DFT results

- β-Ga2O3, Vac_Ga migration, charge state -3: r2SCAN (remark: not checked against measurements) energy barrier of the second-shortest elementary jump (3.11 Å) 2.39 eV
- corundum Al2O3 (space group R-3c, #167), diffusion of interstitial fluorine, charge state -1: HSE06 E_m (3D) 2.36 eV
- rhombohedral LaAlO3, diffusion of interstitial chlorine, charge state -1: RPA+ on HSE06's orbitals (remark: The lowest form's or the saddle's largest moves, in the smaller cell and then in HSE06, add up to over 0.8 Å, so HSE06's value is less sure; this method missed its lab check) E_m (3D) 1.04 eV
- CaF2 (space group Fm-3m), O migration by the interstitial mechanism, fluorite-type, charge -2: HSE06 (remark: In r2SCAN a form with the displaced host atom further from the guest, or the host further rearranged, lies up to 0.1 eV below the lowest compact form) E_m (3D) 1.51 eV
- zircon-type HfSiO4, diffusion of interstitial magnesium, charge state +2: r2SCAN (remark: this method missed its lab check) barrier height for migration in the [0 0 1] direction 0.35 eV
- wurtzite GaN, diffusion of interstitial palladium, charge state +2, unpaired electrons: 2: RPA+ on r2SCAN's orbitals (remark: If the spin changes on the way, to 0 unpaired electrons, the barrier in r2SCAN could be as low as 0.41 eV; If the spin changes on the way, to 0 unpaired electrons, the barrier in HSE06 could be as low as 0.44 eV; this method missed its lab check) migration barrier in the (0 0 1) plane 0.72 eV
- zinc-blende GaP, diffusion of interstitial zirconium, charge state +1, unpaired electrons: 3: r2SCAN (remark: If the spin changes on the way, to 1 unpaired electrons, the barrier in r2SCAN could be as low as 1.49 eV; If the spin changes on the way, to 1 unpaired electrons, the barrier in HSE06 could be as low as 1.59 eV) E_m (3D) 2.33 eV
- ZnTe, C migration by the interstitial mechanism, zinc-blende, charge 0: RPA+ on r2SCAN's orbitals (remark: r2SCAN's gap at that k-point is only 0.39 eV in one structure, and the RPA is unsure at small gaps; this method missed its lab check) E_m (3D) 0.89 eV